Calculated properties

When a Vac_O-Vac_O pair in monoclinic ZrO2 (charge +1, spin 1/2, on the O site with 4 Zr at a mean 2.21 Å and the O site with 3 Zr at a mean 2.09 Å, about C1 symmetry, nucleus: Zr with 5 O at 2.03 to 2.23 Å, 3.47 Å from the atom with the most spin) is calculated with HSE06 hybrid DFT (remark: hardly checked against measurements for such a metal; much of the isotropic part may be the PAW potential's error; the isotropic part is numerically unsure by about 3 MHz; the orbital term is left out, and may be large; the isotropic part lacks core polarization), the ⁹¹Zr Fermi contact term A_iso is -20.5 MHz.